First-principles data

Formula & Space group & Functional & Result & experiment \\
\hline
tetragonal C2 O6 Rb1 Ti1 & No. 118 & r²SCAN+rVV10 & calculated least direct gap 0.71 eV & - \\
orthorhombic H2 Hg1 & No. 36 & HSE06 hybrid DFT & calculated least direct gap 4.15 eV & - \\
K2HfF6 & Cmcm & r²SCAN+rVV10 & volume 13.9 Å³ per atom & - \\
Rb2NiCl6 & Fm-3m & r2SCAN meta-GGA & density 3.10 g/cm³; energy above competing phases -4 meV/atom; cohesive energy 2.97 eV/atom & - \\
monoclinic Ca1 Fe2 O4 & No. 11 & r²SCAN+U+rVV10 & formation energy -2.15 eV per atom & Ca1 Fe2 O4 (Pnma): formation enthalpy = -1479.5 kJ/mol (298 K) \\
tetragonal Cr1 F6 Ni2 & No. 136 & r²SCAN+U & formation energy -2.41 eV per atom & - \\
trigonal As1 Hg3 I1 Se1 & No. 143 & HSE06 hybrid DFT & calculated band gap 2.19 eV & - \\
La2CdSb4 & P-4m2 & r2SCAN meta-GGA & calculated band gap 0.00 eV & - \\